Simulation summary

## CaPbZn2F8 (I-4, No. 82)
DFT (r2SCAN) results
mean net atomic charge of Ca from Bader analysis: 1.71 e
mean net atomic charge of Pb from Bader analysis: 1.65 e
mean net atomic charge of Zn from Bader analysis: 1.49 e
mean net atomic charge of F from Bader analysis: -0.79 e

## CaPd2Ag (P4/mmm, No. 123)
DFT (r2SCAN) results
spectral position of the reflectivity minimum: 480 nm
R_min at the reflectivity dip: 41 %

## K6SBr2Cl2 (C2/m, No. 12)
r²SCAN+rVV10 results
Cl 3p PDOS per atom integrated over occupied states: 5.8
occupied Cl 3p band center relative to the valence band maximum: -3.12 eV

## Sc2Rh4Pt2B (I4/mmm, No. 139)
DFT (r2SCAN) results
Sc 3d PDOS per atom integrated over occupied states: 1.8
occupied Sc 3d band center relative to the Fermi level: -2.58 eV
Rh 4d PDOS per atom integrated over occupied states: 8.3
occupied Rh 4d band center relative to the Fermi level: -2.59 eV
Pt 5d PDOS per atom integrated over occupied states: 8.8
occupied Pt 5d band center relative to the Fermi level: -3.87 eV

## Tl3VSb3Se8 (R-3m)
r²SCAN+rVV10 results
V/N: 28.1 A^3/atom

## Hf2TiAs3 (P-3m1)
DFT (r2SCAN) results
DOS(E_F): 0.42 per eV per atom

## C10H20Cl2N4Pd (P21/c, No. 14)
r²SCAN+rVV10 shifted to the HSE06 gap results
principal refractive index at 589 nm (12° from a): 1.65
principal refractive index at 589 nm (axis inclined 40° to c): 1.78
n (E ∥ b, λ = 589 nm): 1.84

## Tl3InF6 (Fm-3m, No. 225)
DFT (r2SCAN) results
band gap pressure coefficient: -118 meV/GPa
calculated V(dE_g/dV): 4.85 eV
calculated slope of the minimum direct gap vs. ln(V/V_0): 5.11 eV
modulus of hydrostatic compression: 41.1 GPa

## Ti3NbRu4 (Pmmm)
DFT (r2SCAN) results
unscreened plasma frequency: 4.40 eV
rms Fermi velocity ⟨v_F²⟩^(1/2): 5.86 ×10⁵ m/s
electrical resistivity times electron MFP: 15.4 ×10⁻¹⁶ Ω m²
lowest free-carrier plasma energy: 3.74 eV
ω_p,max: 4.73 eV
ρλ along the most favorable axis: 13.4 ×10⁻¹⁶ Ω m²

## C6H10N4O (P-1)
r²SCAN+rVV10 results
m*_DOS (electrons): 9.2 m₀
300 K effective density of conduction-band states N_C: 7e+20 cm⁻³
splitting between the lowest and second-lowest conduction bands: 0.00 eV
effective hole mass: 7.3 m₀
hole density-of-states effective mass: 8.0 m₀
N_v at room temperature: 5.6e+20 cm⁻³

## DyTlPo2 (R-3m, No. 166)
hybrid DFT (HSE06) results
remark: 4f levels left out
calculated minimum direct energy gap: 1.30 eV

## Pb2Nb2O3(SeO3)4 (C2/c, No. 15)
DFT (r2SCAN) results
effective mass of electrons at an angle of 17° to the normal of the ab plane: 10 m₀
m_e* at 17° from a: 15 m₀
conduction-band effective mass along b: 31 m₀